OFR2 run on Zr6FeSb2 (space group P-62m), substitutional titanium impurity at the zirconium site (Ti(Zr)) (13-fold site), 8.33% Ti-doped finished: density of states within about 0.4 eV of the Fermi level = 0.956 states/eV per atom
r2SCAN meta-GGA run on MgV2O4 (space group I41/amd), substitutional antimony impurity at the vanadium site (Sb(V)), 1 of 8 replaced (remark: doubtful) finished: density of states within about 0.4 eV of the Fermi level = 0.286 states/eV per atom, spin polarisation near the Fermi level = 27.02 %, net spin moment of the cell = 3.059 μB
HSE03 run on RuNi4Si10 (space group C2/m), substitutional platinum impurity at the nickel site (Pt(Ni)) (site 2 of 2), 1 of 12 replaced finished: density of states within about 0.4 eV of the Fermi level = 0.204 states/eV per atom
HSE06 hybrid DFT run on La3Pd3PtGa4 (space group Imm2) finished: density of states within about 0.4 eV of the Fermi level = 0.588 states/eV per atom, energy of mixing from La3Pd4Ga4 and La3Pt4Ga4 in the Immm structure = 7.255 meV/atom
DFT (PBEsol) run on TiCoNiZn (space group I-4m2), Cu substituting for Co, 1 in 8 finished: density of states within about 0.4 eV of the Fermi level = 0.595 states/eV per atom
r2SCAN meta-GGA run on SrCr4Se8 (space group R-3m), substitutional vanadium impurity at the chromium site (site 1 of 2), 1 of 8 replaced finished: density of states within about 0.4 eV of the Fermi level = 0.329 states/eV per atom, spin polarisation near the Fermi level = 72.21 %, net spin moment of the cell = 19.54 μB, largest spin moment on one atom = 2.977 μB
DFT (PBEsol) run on Hf3Zn3N (space group Fd-3m), Sb substituting for Hf, 1 in 12 finished: density of states within about 0.4 eV of the Fermi level = 0.517 states/eV per atom
DFT (PBEsol) run on CaYPt4Sn2 (space group P-6m2), neutral tin vacancy (V(Sn)), 32 atoms/cell finished: density of states within about 0.4 eV of the Fermi level = 0.483 states/eV per atom
DFT-LDA run on Ba4Ti4P7N (space group I-42m) finished: density of states within about 0.4 eV of the Fermi level = 0.230 states/eV per atom
HSE06 hybrid DFT run on Sn4BiTe5 (space group R-3m), neutral tellurium vacancy (V(Te)) (site 1 of 3), 30 atoms/cell finished: density of states within about 0.4 eV of the Fermi level = 0.221 states/eV per atom
MS-PBEl run on NbMoSi2C4 (space group P3m1) finished: density of states within about 0.4 eV of the Fermi level = 0.444 states/eV per atom
LAK run on TaIrNi4 (space group F-43m) finished: density of states within about 0.4 eV of the Fermi level = 0.959 states/eV per atom
DFT (PBEsol) run on Y3RhAl3Sn2 (space group P31m) finished: density of states within about 0.4 eV of the Fermi level = 0.344 states/eV per atom
optB88-vdW run on BaMg6Ag2 (space group P4/mmm), neutral antisite magnesium on the silver sublattice (Mg(Ag)), 36 atoms/cell finished: density of states within about 0.4 eV of the Fermi level = 0.514 states/eV per atom
HSE06 hybrid DFT run on ZnIr2Sn2 (space group P-3m1), neutral antisite iridium on the zinc sublattice (Ir(Zn)), 30 atoms/cell finished: density of states within about 0.4 eV of the Fermi level = 0.316 states/eV per atom
r2SCAN meta-GGA run on Ta7NbN6 (space group C2/m) finished: density of states within about 0.4 eV of the Fermi level = 0.312 states/eV per atom, shear modulus (Hill average) = 175.9 GPa, Young's modulus (Hill average) = 447.2 GPa, highest zone-centre vibration of the computed cell = 638.7 cm⁻¹, energy of mixing from Nb4N3 and Ta4N3 in the I4/mmm structure = 3.373 meV/atom, Poisson's ratio (Hill average) = 0.271
SG4 run on HfIrGe (space group Pnma), neutral iridium interstitial (Ir(i)), 24 atoms/cell finished: density of states within about 0.4 eV of the Fermi level = 0.413 states/eV per atom
r2SCAN meta-GGA run on Nb3Cu2 (space group I4/mmm) finished: density of states within about 0.4 eV of the Fermi level = 0.587 states/eV per atom
WC run on NiCuSn4 (space group P4/mmm) finished: density of states within about 0.4 eV of the Fermi level = 0.414 states/eV per atom
r2SCAN meta-GGA run on Ta3Ru4Cu (space group Pmmm), neutral antisite copper on the tantalum sublattice (Cu(Ta)) (8-fold site), 32 atoms/cell finished: density of states within about 0.4 eV of the Fermi level = 0.459 states/eV per atom
DFT (PBEsol) run on Hf3GaN2 (space group P63/mmc), substitutional sulfur impurity at the nitrogen site (S(N)), 1 of 16 replaced finished: density of states within about 0.4 eV of the Fermi level = 0.346 states/eV per atom
MS0 run on GeSi3C (space group R-3m), neutral antisite silicon on the carbon sublattice (Si(C)), 40 atoms/cell finished: density of states within about 0.4 eV of the Fermi level = 0.038 states/eV per atom
r²SCAN+SOC run on TiNbCN (space group P-6m2) finished: density of states within about 0.4 eV of the Fermi level = 0.469 states/eV per atom
r²SCAN+rVV10 run on Fe2Pt3Ni3 (space group Pmmm), neutral Pt-on-Ni antisite (site 3 of 3), 32-atom cell finished: density of states within about 0.4 eV of the Fermi level = 0.624 states/eV per atom, spin polarisation near the Fermi level = -56.40 %, net spin moment of the cell = 41.3 μB, largest spin moment on one atom = 3.437 μB
r2SCAN meta-GGA run on Cr12SnSi3 (space group Fm-3) finished: density of states within about 0.4 eV of the Fermi level = 0.659 states/eV per atom, energy of mixing from Cr3Si and Cr3Sn in the Pm-3n structure = 10.18 meV/atom
HISS run on Pt2Ni3Sn4 (space group P3m1) finished: density of states within about 0.4 eV of the Fermi level = 0.304 states/eV per atom
r2SCAN meta-GGA run on inverse Heusler Fe2CoGe, substitutional ruthenium impurity at the iron site (Ru(Fe)) (next to 4 Co and 4 Fe), 1 of 16 replaced finished: density of states within about 0.4 eV of the Fermi level = 0.620 states/eV per atom, spin polarisation near the Fermi level = -35.02 %, net spin moment of the cell = 46.44 μB, largest spin moment on one atom = 2.874 μB
r2SCAN meta-GGA run on SnSi3C (space group R3m) finished: density of states within about 0.4 eV of the Fermi level = 0.131 states/eV per atom
r²SCAN+rVV10 run on Zr4ZnN3 (space group P63/mmc), substitutional nickel impurity at the zinc site (Ni(Zn)), 1 of 6 replaced finished: density of states within about 0.4 eV of the Fermi level = 0.409 states/eV per atom
HSE06 hybrid DFT run on Zr2Ti2VC5 (space group R-3m), neutral antisite vanadium on the titanium sublattice, 40 atoms/cell finished: density of states within about 0.4 eV of the Fermi level = 0.187 states/eV per atom
DFT (PBEsol) run on YZnFeO6 (space group P312) (remark: doubtful) finished: density of states within about 0.4 eV of the Fermi level = 0.816 states/eV per atom, spin polarisation near the Fermi level = 11.23 %, energy of mixing from YZn2O6 and YFe2O6 in the P-31m structure = -62.98 meV/atom
r²SCAN+rVV10 run on Ti2Pt (space group I4/mmm), neutral nitrogen interstitial (N(i)), 27 atoms/cell finished: density of states within about 0.4 eV of the Fermi level = 0.690 states/eV per atom